Simulation summary

crystal	symmetry	system	method	remark	result
RhSi	No. 62	Hf incorporated on the Si sublattice, chemical potentials bounded by the elemental phases or spontaneous vacancy formation, competing compounds not considered	PBEsol on r2SCAN geometries	not checked against measurements	dissolution energy of Hf from bulk Hf (Rh-rich) -0.22 eV; dissolution energy of Hf from bulk Hf (Si-rich) 1.55 eV
Mo$_{3}$Si	No. 223	interstitial Na atom	PBEsol on r2SCAN geometries	not checked against measurements	heat of solution of Na from bulk sodium 9.63 eV
IrO$_{2}$	No. 136	interstitial Au atom	PBEsol on r2SCAN geometries	not checked against measurements	heat of solution of Au from bulk gold 7.14 eV
Sc$_{2}$O$_{3}$ with an amorphous structure	-	one Ne atom, min.-energy site, 1 cell, d(center–nearest atom) = 2.21 Å in pristine glass, min. contact d(Ne···Sc) = 2.28 Å	rev-vdW-DF2 on r2SCAN+rVV10 geometries	not checked against measurements; a learned potential made the glass	ΔE$_{sol}$ (free gas → dissolved state, negative if exothermic) 1.28 eV
NbN	No. 187	In incorporated on the N sublattice	PBEsol on r2SCAN geometries	not checked against measurements	heat of solution of indium (references: bulk In, N$_{2}$) 12.28 eV
amorphous GeSe2	-	one CH4 molecule, at one cell's lowest site, centred 1.9 Å from the nearest atom of the undisturbed glass, closest contact H to Se 2.99 Å	PBE0-D3(BJ) on r2SCAN+rVV10 geometries	not checked against measurements; a learned potential made the glass; counted from a lower form of the glass	ΔE$_{sol}$ (free gas → dissolved state, negative if exothermic) -0.30 eV
Ru atom dissolved interstitially in amorphous GeO$_{2}$	-	for q = 0, averaged over cells with only the lowest-energy site of each counted	r2SCAN+rVV10 on r2SCAN geometries	not checked against measurements; a learned potential made the glass	heat of solution relative to bulk Ru 2.58 eV; E$_{sol}$ (ref. free Ru atom) -4.09 eV
OsAl	No. 221	Si incorporated on the Al sublattice, chemical potentials bounded by the elemental phases or spontaneous vacancy formation, competing compounds not considered	PBEsol on r2SCAN geometries	not checked against measurements	dissolution energy of Si from bulk Si (Os-rich) -1.19 eV; dissolution energy of Si from bulk Si (Al-rich) -0.48 eV